Computed values

DFT (r2SCAN) gives the O interstitial paired with the O interstitial in beta-Si$_{3}$N$_{4}$ (P6$_{3}$/m, no. 176) (charge -1, C1 symmetry, local vibrational mode: the only one, mainly a stretch of N-N) a ν$_{harm}$(¹⁵N) − ν$_{harm}$(¹⁴N) for isotopic substitution of the defect N of -23.1 cm-1 and a Δω$_{harm}$ (¹⁴N → ¹⁵N, one N at 1.37 Å from the defect N) of -15.5 cm-1.